Simulation summary

Crystal  Space group  Method  Largest atomic moment [μB]  Magnetisation [T]  Lead of parallel spins over the best other order [meV per magnetic atom]
tetragonal TiK3Cl2F4  P4/mmm, tetragonal  r2SCAN+U  0.70  0.00  -31